Relaxed structures from a DFT study of these cases, among others:
- the reaction 1/2 F2(g) → F(surface) on TiN(111), with a full layer of O in the places of the next N, after adsorbing 3.2 F per nm²
- the reaction F(g) → F(surface) on TiN(111), with a full layer of O in the places of the next N, after adsorbing 3.2 F per nm²
- the reaction HF(g) → F(surface) + 1/2 H2(g) on TiN(111), with a full layer of O in the places of the next N, after adsorbing 3.2 F per nm²
- the removal of one surface atom as TiF(g) on TiN(111), with a full layer of O in the places of the next N, after adsorbing 3.2 F per nm²
- the removal of one surface atom as Ti(g) on TiN(111), with a full layer of O in the places of the next N
- the reaction 1/2 F2(g) → F(surface) on TiN(111), with a full layer of O in the places of the next N, after adsorbing 6.5 F per nm²
- the reaction F(g) → F(surface) on TiN(111), with a full layer of O in the places of the next N, after adsorbing 6.5 F per nm²
- the reaction HF(g) → F(surface) + 1/2 H2(g) on TiN(111), with a full layer of O in the places of the next N, after adsorbing 6.5 F per nm²

They can include metastable forms and reference structures, such as a clean host or a free molecule. Learned potentials proposed many of the starting structures, and made any amorphous part.

The surface at one coverage (F3N36O24Ti48), relaxed in r2SCAN+rVV10 with the first 48 atoms held:
111
Lattice="10.3475 0 0 -5.1737 8.9612 0 0 0 29" pbc="T T F"
O 1.725 0 2
O 6.898 0 2
O -0.862 1.494 2
O 4.311 1.494 2
O 1.725 2.987 2
O 6.898 2.987 2
O -0.862 4.481 2
O 4.311 4.481 2
O -3.449 5.974 2
O 1.725 5.974 2
O -0.862 7.468 2
O 4.312 7.468 2
Ti 3.449 0 2.95
Ti 8.623 0 2.95
Ti 0.862 1.494 2.95
Ti 6.036 1.494 2.95
Ti -1.725 2.987 2.95
Ti 3.449 2.987 2.95
Ti 0.862 4.481 2.95
Ti 6.036 4.481 2.95
Ti -1.725 5.974 2.95
Ti 3.449 5.974 2.95
Ti -4.311 7.468 2.95
Ti 0.862 7.468 2.95
N 0 0 4.17
N 5.174 0 4.17
N 2.587 1.494 4.17
N 7.761 1.494 4.17
N 0 2.987 4.17
N 5.174 2.987 4.17
N -2.587 4.481 4.17
N 2.587 4.481 4.17
N 0 5.974 4.17
N 5.174 5.974 4.17
N -2.587 7.468 4.17
N 2.587 7.468 4.17
Ti 1.725 0 5.389
Ti 6.898 0 5.389
Ti -0.862 1.494 5.389
Ti 4.311 1.494 5.389
Ti 1.725 2.987 5.389
Ti 6.898 2.987 5.389
Ti -0.862 4.481 5.389
Ti 4.311 4.481 5.389
Ti -3.449 5.974 5.389
Ti 1.725 5.974 5.389
Ti -0.862 7.468 5.389
Ti 4.312 7.468 5.389
N 3.432 0 6.609
N 8.623 0.001 6.614
N 0.871 1.479 6.609
N 6.045 1.509 6.609
N 3.45 2.988 6.614
N 8.606 2.987 6.609
N 0.871 4.496 6.609
N 6.045 4.466 6.609
N -1.724 5.975 6.614
N 3.432 5.975 6.609
N -4.302 7.484 6.609
N 0.871 7.453 6.609
Ti 5.175 0.002 7.721
Ti 0.001 2.989 7.721
Ti 5.175 5.976 7.721
Ti 10.323 0.002 7.879
Ti 2.6 1.517 7.879
Ti 7.774 1.473 7.879
Ti 5.15 2.989 7.879
Ti -2.574 4.504 7.879
Ti 2.6 4.46 7.879
Ti -0.024 5.976 7.879
Ti -2.574 7.448 7.879
Ti 2.6 7.491 7.879
N 6.829 0.001 9.002
N 4.347 1.434 9.002
N -0.827 1.554 9.001
N 1.655 2.988 9.002
N -0.827 4.421 9.002
N 4.347 4.541 9.001
N 6.829 5.975 9.002
N 4.347 7.408 9.002
N -0.827 7.529 9.001
N 1.725 0.001 9.067
N 6.899 2.988 9.067
N 1.725 5.975 9.067
Ti 3.487 0.001 10.219
Ti 0.844 1.527 10.219
Ti 6.018 1.463 10.219
Ti -1.686 2.988 10.219
Ti 0.845 4.45 10.219
Ti 6.018 4.514 10.219
Ti 3.487 5.975 10.219
Ti 6.018 7.437 10.219
Ti 0.844 7.501 10.219
O 5.175 0.002 11.231
O 0.001 2.989 11.231
O 5.174 5.976 11.231
O 0.002 0.001 11.305
O 2.587 1.494 11.305
O 7.76 1.496 11.305
O 5.176 2.988 11.305
O -2.587 4.481 11.305
O 2.587 4.483 11.305
O 0.002 5.975 11.305
O -2.587 7.47 11.305
O 2.587 7.468 11.305
Ti 8.624 0.001 11.926
Ti 3.45 2.988 11.926
Ti -1.724 5.975 11.926
F 8.625 0.001 13.68
F 3.451 2.988 13.68
F -1.723 5.975 13.68

The surface at one coverage (F6N36O24Ti48), relaxed in r2SCAN+rVV10 with the first 48 atoms held:
114
Lattice="10.3475 0 0 -5.1737 8.9612 0 0 0 29" pbc="T T F"
O 1.725 0 2
O 6.898 0 2
O -0.862 1.494 2
O 4.311 1.494 2
O 1.725 2.987 2
O 6.898 2.987 2
O -0.862 4.481 2
O 4.311 4.481 2
O -3.449 5.974 2
O 1.725 5.974 2
O -0.862 7.468 2
O 4.312 7.468 2
Ti 3.449 0 2.95
Ti 8.623 0 2.95
Ti 0.862 1.494 2.95
Ti 6.036 1.494 2.95
Ti -1.725 2.987 2.95
Ti 3.449 2.987 2.95
Ti 0.862 4.481 2.95
Ti 6.036 4.481 2.95
Ti -1.725 5.974 2.95
Ti 3.449 5.974 2.95
Ti -4.311 7.468 2.95
Ti 0.862 7.468 2.95
N 0 0 4.17
N 5.174 0 4.17
N 2.587 1.494 4.17
N 7.761 1.494 4.17
N 0 2.987 4.17
N 5.174 2.987 4.17
N -2.587 4.481 4.17
N 2.587 4.481 4.17
N 0 5.974 4.17
N 5.174 5.974 4.17
N -2.587 7.468 4.17
N 2.587 7.468 4.17
Ti 1.725 0 5.389
Ti 6.898 0 5.389
Ti -0.862 1.494 5.389
Ti 4.311 1.494 5.389
Ti 1.725 2.987 5.389
Ti 6.898 2.987 5.389
Ti -0.862 4.481 5.389
Ti 4.311 4.481 5.389
Ti -3.449 5.974 5.389
Ti 1.725 5.974 5.389
Ti -0.862 7.468 5.389
Ti 4.312 7.468 5.389
N 0.866 1.486 6.599
N 6.033 1.489 6.614
N -1.703 2.995 6.599
N 3.464 2.971 6.596
N 0.865 4.472 6.606
N 6.049 4.51 6.609
N -1.722 5.98 6.599
N 3.44 5.974 6.614
N 0.83 7.472 6.607
N 6.029 7.468 6.605
N -1.719 8.946 6.614
N 3.429 8.959 6.608
Ti 2.657 1.464 7.825
Ti 7.779 1.537 7.79
Ti 0.037 2.946 7.821
Ti 5.211 3.031 7.781
Ti 2.614 4.417 7.801
Ti -2.543 4.492 7.774
Ti 0.033 5.973 7.846
Ti 2.48 7.476 7.831
Ti 5.112 8.898 7.847
Ti 5.161 6.032 7.875
Ti -2.664 7.528 7.892
Ti -0.042 8.905 7.936
N 1.656 0.082 8.903
N -0.936 7.386 8.916
N 6.899 0.059 9.009
N 4.369 1.556 8.998
N 1.75 2.946 9.04
N 6.929 3.016 9.017
N -0.833 4.487 9.041
N -3.387 5.933 8.996
N 1.757 5.893 8.996
N 4.208 7.469 9.007
N 9.48 1.486 9.055
N 4.33 4.488 9.052
Ti 0.953 1.386 10.19
Ti 3.415 6.031 10.206
Ti 3.389 8.919 10.203
Ti 5.945 1.345 10.327
Ti 3.477 2.963 10.274
Ti 6.057 4.546 10.287
Ti -1.752 6.228 10.299
Ti -1.716 2.995 10.411
Ti 0.835 4.623 10.403
O 7.737 1.525 11.176
O 0.007 3.006 11.155
O 5.208 2.99 11.161
O -2.567 4.508 11.172
O 2.564 4.463 11.174
O -0.01 6.016 11.241
O 5.222 6.01 11.244
O 2.633 1.433 11.272
O 2.56 7.456 11.293
O 5.143 8.942 11.302
O 5.156 0.047 11.4
O -2.617 7.421 11.424
Ti 5.922 7.537 12.153
Ti 3.516 0.187 12.4
Ti 1.068 7.439 12.5
F -0.735 7.64 13.315
F -3.306 8.746 13.328
F 1.502 6.051 13.466
F 1.697 8.723 13.509
F 4.037 1.325 13.609
F 5.104 7.133 13.651

The surface at one coverage (F9N36O24Ti48), relaxed in r2SCAN+rVV10 with the first 48 atoms held:
117
Lattice="10.3475 0 0 -5.1737 8.9612 0 0 0 29" pbc="T T F"
O 1.725 0 2
O 6.898 0 2
O -0.862 1.494 2
O 4.311 1.494 2
O 1.725 2.987 2
O 6.898 2.987 2
O -0.862 4.481 2
O 4.311 4.481 2
O -3.449 5.974 2
O 1.725 5.974 2
O -0.862 7.468 2
O 4.312 7.468 2
Ti 3.449 0 2.95
Ti 8.623 0 2.95
Ti 0.862 1.494 2.95
Ti 6.036 1.494 2.95
Ti -1.725 2.987 2.95
Ti 3.449 2.987 2.95
Ti 0.862 4.481 2.95
Ti 6.036 4.481 2.95
Ti -1.725 5.974 2.95
Ti 3.449 5.974 2.95
Ti -4.311 7.468 2.95
Ti 0.862 7.468 2.95
N 0 0 4.17
N 5.174 0 4.17
N 2.587 1.494 4.17
N 7.761 1.494 4.17
N 0 2.987 4.17
N 5.174 2.987 4.17
N -2.587 4.481 4.17
N 2.587 4.481 4.17
N 0 5.974 4.17
N 5.174 5.974 4.17
N -2.587 7.468 4.17
N 2.587 7.468 4.17
Ti 1.725 0 5.389
Ti 6.898 0 5.389
Ti -0.862 1.494 5.389
Ti 4.311 1.494 5.389
Ti 1.725 2.987 5.389
Ti 6.898 2.987 5.389
Ti -0.862 4.481 5.389
Ti 4.311 4.481 5.389
Ti -3.449 5.974 5.389
Ti 1.725 5.974 5.389
Ti -0.862 7.468 5.389
Ti 4.312 7.468 5.389
N 3.464 0.019 6.624
N 0.858 1.494 6.589
N 6.043 1.49 6.598
N 3.475 2.981 6.612
N 8.609 2.993 6.591
N 0.857 4.471 6.598
N 6.044 4.498 6.618
N -1.721 5.968 6.583
N 3.447 5.975 6.598
N -4.31 7.478 6.607
N 0.84 7.465 6.607
N 3.44 8.94 6.601
Ti 7.762 1.48 7.755
Ti -0.035 2.961 7.759
Ti 2.598 4.416 7.809
Ti 7.757 4.471 7.842
Ti 0.02 5.956 7.834
Ti 2.503 7.406 7.829
Ti 5.132 8.917 7.848
Ti 2.709 1.54 7.927
Ti 5.185 3.101 7.92
Ti 5.268 6.032 7.907
Ti -2.636 7.604 7.876
Ti -0.009 8.882 7.934
N 1.667 0.129 8.888
N 4.443 1.51 8.924
N 4.283 4.58 8.913
N -3.334 6.02 8.912
N -0.928 7.377 8.913
N 6.92 0.048 8.987
N 9.474 1.474 9.039
N 6.924 2.914 8.994
N 1.653 2.965 8.99
N 1.774 5.869 8.992
N 4.218 7.44 9.015
N -0.878 4.489 9.059
Ti 0.945 1.409 10.233
Ti 0.887 4.446 10.217
Ti 3.568 5.884 10.19
Ti -1.845 6.16 10.176
Ti 3.339 8.883 10.247
Ti 5.895 1.572 10.275
Ti 8.575 2.982 10.343
O -0.011 2.957 11.134
O 7.74 1.49 11.165
O 7.707 4.473 11.224
O 2.511 7.483 11.235
O 5.185 8.914 11.225
O 2.589 4.419 11.252
O 0.027 5.96 11.261
O -2.561 7.525 11.311
O 5.186 0.03 11.384
O 2.567 1.504 11.357
O 5.197 2.979 11.384
O 5.113 5.997 11.386
Ti 0.852 7.304 12.135
Ti 3.448 -0.001 12.189
Ti 6.169 4.362 12.296
Ti 5.779 7.51 12.325
Ti 3.246 3.093 12.387
F 4.393 4.271 13.343
F 6.657 5.986 13.285
F -0.723 7.741 13.322
F -3.307 8.678 13.34
F 3.976 1.488 13.363
F 1.935 3.156 13.532
F 6.868 3.362 13.549
F 4.548 7.664 13.548
F 1.584 6.669 13.593

The surface at one coverage (F12N36O24Ti48), relaxed in r2SCAN+rVV10 with the first 48 atoms held:
120
Lattice="10.3475 0 0 -5.1737 8.9612 0 0 0 29" pbc="T T F"
O 1.725 0 2
O 6.898 0 2
O -0.862 1.494 2
O 4.311 1.494 2
O 1.725 2.987 2
O 6.898 2.987 2
O -0.862 4.481 2
O 4.311 4.481 2
O -3.449 5.974 2
O 1.725 5.974 2
O -0.862 7.468 2
O 4.312 7.468 2
Ti 3.449 0 2.95
Ti 8.623 0 2.95
Ti 0.862 1.494 2.95
Ti 6.036 1.494 2.95
Ti -1.725 2.987 2.95
Ti 3.449 2.987 2.95
Ti 0.862 4.481 2.95
Ti 6.036 4.481 2.95
Ti -1.725 5.974 2.95
Ti 3.449 5.974 2.95
Ti -4.311 7.468 2.95
Ti 0.862 7.468 2.95
N 0 0 4.17
N 5.174 0 4.17
N 2.587 1.494 4.17
N 7.761 1.494 4.17
N 0 2.987 4.17
N 5.174 2.987 4.17
N -2.587 4.481 4.17
N 2.587 4.481 4.17
N 0 5.974 4.17
N 5.174 5.974 4.17
N -2.587 7.468 4.17
N 2.587 7.468 4.17
Ti 1.725 0 5.389
Ti 6.898 0 5.389
Ti -0.862 1.494 5.389
Ti 4.311 1.494 5.389
Ti 1.725 2.987 5.389
Ti 6.898 2.987 5.389
Ti -0.862 4.481 5.389
Ti 4.311 4.481 5.389
Ti -3.449 5.974 5.389
Ti 1.725 5.974 5.389
Ti -0.862 7.468 5.389
Ti 4.312 7.468 5.389
N 8.639 0.014 6.626
N 0.869 1.484 6.582
N 6.028 1.498 6.589
N -1.717 2.981 6.607
N 3.438 3.001 6.608
N 0.878 4.495 6.626
N 6.026 4.471 6.602
N -1.733 5.979 6.589
N 3.456 5.965 6.582
N 0.87 7.462 6.607
N 6.025 7.481 6.608
N -1.735 8.952 6.602
Ti 2.61 1.516 7.82
Ti 5.119 2.961 7.817
Ti 7.734 4.405 7.828
Ti 5.196 5.996 7.82
Ti -2.642 7.442 7.817
Ti -0.027 8.886 7.828
Ti 7.866 1.524 7.913
Ti -0.023 3.094 7.895
Ti 2.583 4.431 7.947
Ti 0.105 6.005 7.913
Ti 2.564 7.574 7.895
Ti 5.17 8.911 7.947
N 6.845 0.119 8.891
N -0.734 1.521 8.896
N 1.671 2.913 8.886
N -0.916 4.6 8.891
N 1.853 6.001 8.896
N 4.258 7.394 8.886
N 1.764 0.071 8.993
N 4.351 1.396 8.984
N 6.805 2.948 8.976
N 4.351 4.552 8.993
N 6.938 5.877 8.984
N -0.956 7.429 8.976
Ti 6.084 1.436 10.174
Ti -1.677 5.916 10.174
Ti 3.337 0.077 10.323
Ti 0.783 1.649 10.278
Ti 5.924 4.558 10.323
Ti 3.37 6.129 10.278
O 2.561 1.516 11.179
O 5.155 2.993 11.207
O 7.742 4.443 11.225
O 5.148 5.997 11.179
O -2.606 7.474 11.207
O -0.019 8.924 11.225
O -0.048 0.087 11.27
O 7.718 1.523 11.337
O 0.009 3.032 11.288
O 2.539 4.568 11.27
O -0.042 6.003 11.337
O 2.596 7.513 11.288
Ti 8.687 0.015 12.11
Ti 0.927 4.495 12.11
Ti 3.664 2.989 12.398
Ti 8.37 3.086 12.358
Ti -4.097 7.47 12.397
Ti 0.61 7.567 12.358
F 9.161 1.49 13.308
F 1.86 3.227 13.254
F -0.747 4.199 13.311
F 1.401 5.971 13.308
F 4.447 7.707 13.254
F 1.84 8.679 13.311
F 4.126 1.635 13.393
F 4.251 4.309 13.382
F 6.712 6.116 13.393
F -3.509 8.789 13.382
F 7.083 3.148 13.521
F -0.678 7.629 13.521

The surface at one coverage (F18N36O24Ti48), relaxed in r2SCAN+rVV10 with the first 48 atoms held:
126
Lattice="10.3475 0 0 -5.1737 8.9612 0 0 0 29" pbc="T T F"
O 1.725 0 2
O 6.898 0 2
O -0.862 1.494 2
O 4.311 1.494 2
O 1.725 2.987 2
O 6.898 2.987 2
O -0.862 4.481 2
O 4.311 4.481 2
O -3.449 5.974 2
O 1.725 5.974 2
O -0.862 7.468 2
O 4.312 7.468 2
Ti 3.449 0 2.95
Ti 8.623 0 2.95
Ti 0.862 1.494 2.95
Ti 6.036 1.494 2.95
Ti -1.725 2.987 2.95
Ti 3.449 2.987 2.95
Ti 0.862 4.481 2.95
Ti 6.036 4.481 2.95
Ti -1.725 5.974 2.95
Ti 3.449 5.974 2.95
Ti -4.311 7.468 2.95
Ti 0.862 7.468 2.95
N 0 0 4.17
N 5.174 0 4.17
N 2.587 1.494 4.17
N 7.761 1.494 4.17
N 0 2.987 4.17
N 5.174 2.987 4.17
N -2.587 4.481 4.17
N 2.587 4.481 4.17
N 0 5.974 4.17
N 5.174 5.974 4.17
N -2.587 7.468 4.17
N 2.587 7.468 4.17
Ti 1.725 0 5.389
Ti 6.898 0 5.389
Ti -0.862 1.494 5.389
Ti 4.311 1.494 5.389
Ti 1.725 2.987 5.389
Ti 6.898 2.987 5.389
Ti -0.862 4.481 5.389
Ti 4.311 4.481 5.389
Ti -3.449 5.974 5.389
Ti 1.725 5.974 5.389
Ti -0.862 7.468 5.389
Ti 4.312 7.468 5.389
N 3.468 0 6.582
N 8.642 -0.001 6.582
N 0.882 1.422 6.551
N 6.056 1.422 6.551
N 3.397 2.988 6.56
N 8.571 2.988 6.56
N 0.878 4.554 6.554
N 6.052 4.553 6.554
N -1.712 5.977 6.58
N 3.462 5.977 6.58
N 0.84 7.467 6.62
N 6.014 7.467 6.62
Ti 2.52 4.398 7.839
Ti 7.694 4.398 7.839
Ti -2.598 7.494 7.807
Ti 2.576 7.494 7.808
Ti 0.055 0.043 7.934
Ti 5.228 0.043 7.934
Ti 2.527 1.576 7.864
Ti 7.701 1.576 7.864
Ti 0.029 5.944 7.929
Ti 5.203 5.944 7.929
N 1.794 0.023 8.861
N 6.968 0.023 8.861
N 1.694 3 8.851
N 6.868 3 8.851
N -3.38 5.966 8.898
N 1.794 5.966 8.898
N 4.225 1.354 8.97
N 9.4 1.353 8.971
N -0.974 4.646 9.01
N 4.201 4.646 9.011
N -0.986 7.444 8.989
N 4.189 7.444 8.989
Ti -0.064 2.996 9.477
Ti 5.11 2.996 9.478
Ti 3.218 5.968 10.25
Ti 3.328 0.068 10.349
Ti 8.504 0.069 10.349
Ti -1.957 5.969 10.251
O -2.735 7.517 11.177
O 2.441 7.516 11.175
O -0.157 8.834 11.243
O 2.777 1.606 11.283
O 7.954 1.608 11.281
O -0.152 3.248 11.324
O 5.02 3.245 11.325
O 5.016 8.832 11.25
O 2.472 4.567 11.434
O 7.645 4.568 11.434
O -0.082 6.066 11.454
O 5.092 6.064 11.458
Ti 0.777 4.706 12.337
Ti 5.952 4.704 12.338
Ti -4.46 7.727 12.273
Ti 0.718 7.731 12.264
Ti 3.351 2.886 12.359
Ti 8.528 2.885 12.36
F 6.965 3.249 13.386
F 1.788 3.251 13.386
F 1.388 6.095 13.442
F 6.558 6.09 13.448
F -3.317 8.772 13.385
F 1.856 8.789 13.37
F -0.71 4.229 13.471
F 4.464 4.223 13.473
F 3.953 1.613 13.59
F 9.141 1.613 13.585
F -0.679 7.863 13.571
F 4.485 7.859 13.579
Ti 3.34 0.02 14.894
Ti 8.496 0.027 14.894
F 2.302 1.226 15.605
F 7.493 1.271 15.585
F -2.428 7.506 15.6
F 2.659 7.541 15.597
F 9.959 0.245 15.811
F 4.809 0.283 15.79

The surface at one coverage (F18N36O24Ti48), relaxed in r2SCAN+rVV10 with the first 48 atoms held:
126
Lattice="10.3475 0 0 -5.1737 8.9612 0 0 0 29" pbc="T T F"
O 1.725 0 2
O 6.898 0 2
O -0.862 1.494 2
O 4.311 1.494 2
O 1.725 2.987 2
O 6.898 2.987 2
O -0.862 4.481 2
O 4.311 4.481 2
O -3.449 5.974 2
O 1.725 5.974 2
O -0.862 7.468 2
O 4.312 7.468 2
Ti 3.449 0 2.95
Ti 8.623 0 2.95
Ti 0.862 1.494 2.95
Ti 6.036 1.494 2.95
Ti -1.725 2.987 2.95
Ti 3.449 2.987 2.95
Ti 0.862 4.481 2.95
Ti 6.036 4.481 2.95
Ti -1.725 5.974 2.95
Ti 3.449 5.974 2.95
Ti -4.311 7.468 2.95
Ti 0.862 7.468 2.95
N 0 0 4.17
N 5.174 0 4.17
N 2.587 1.494 4.17
N 7.761 1.494 4.17
N 0 2.987 4.17
N 5.174 2.987 4.17
N -2.587 4.481 4.17
N 2.587 4.481 4.17
N 0 5.974 4.17
N 5.174 5.974 4.17
N -2.587 7.468 4.17
N 2.587 7.468 4.17
Ti 1.725 0 5.389
Ti 6.898 0 5.389
Ti -0.862 1.494 5.389
Ti 4.311 1.494 5.389
Ti 1.725 2.987 5.389
Ti 6.898 2.987 5.389
Ti -0.862 4.481 5.389
Ti 4.311 4.481 5.389
Ti -3.449 5.974 5.389
Ti 1.725 5.974 5.389
Ti -0.862 7.468 5.389
Ti 4.312 7.468 5.389
N 3.469 0 6.582
N 8.642 0 6.582
N 0.882 1.422 6.55
N 6.056 1.423 6.55
N 3.397 2.988 6.559
N 8.571 2.988 6.559
N 0.878 4.554 6.554
N 6.052 4.554 6.554
N -1.712 5.977 6.58
N 3.462 5.977 6.58
N 0.841 7.467 6.62
N 6.014 7.467 6.62
Ti 2.52 4.399 7.84
Ti 7.694 4.399 7.84
Ti -2.598 7.495 7.807
Ti 2.576 7.495 7.807
Ti 0.054 0.043 7.935
Ti 5.227 0.043 7.935
Ti 2.526 1.576 7.864
Ti 7.7 1.576 7.864
Ti 0.03 5.945 7.927
Ti 5.203 5.945 7.928
N 1.794 0.024 8.86
N 6.968 0.023 8.86
N 1.694 3.001 8.851
N 6.868 3.001 8.851
N -3.379 5.966 8.898
N 1.794 5.966 8.898
N 4.226 1.354 8.971
N 9.399 1.354 8.971
N -0.973 4.647 9.01
N 4.2 4.647 9.01
N -0.984 7.445 8.989
N 4.189 7.445 8.989
Ti -0.064 2.997 9.477
Ti 5.11 2.998 9.477
Ti -1.955 5.97 10.249
Ti 3.217 5.97 10.249
Ti 3.331 0.071 10.349
Ti 8.502 0.07 10.35
O -2.733 7.518 11.175
O 2.439 7.518 11.177
O -0.157 8.834 11.248
O 5.016 8.834 11.244
O 2.779 1.608 11.282
O 7.951 1.608 11.283
O -0.153 3.247 11.324
O 5.021 3.247 11.324
O 2.472 4.569 11.436
O 7.646 4.568 11.434
O -0.081 6.067 11.457
O 5.092 6.066 11.455
Ti 0.778 4.706 12.338
Ti 5.952 4.707 12.337
Ti -4.456 7.73 12.265
Ti 0.716 7.73 12.271
Ti 3.353 2.888 12.36
Ti 8.526 2.888 12.36
F 1.789 3.25 13.386
F 6.963 3.252 13.387
F 1.384 6.092 13.448
F 6.561 6.094 13.443
F -3.318 8.786 13.372
F 1.859 8.777 13.382
F -0.711 4.227 13.472
F 4.464 4.228 13.471
F 3.958 1.616 13.59
F 9.132 1.615 13.588
F -0.685 7.864 13.577
F 4.495 7.863 13.574
Ti 3.323 0.025 14.893
Ti 8.513 0.022 14.895
F 7.485 1.238 15.602
F 2.301 1.251 15.592
F -2.488 7.525 15.589
F 2.732 7.513 15.598
F 4.785 0.262 15.807
F 9.979 0.274 15.797
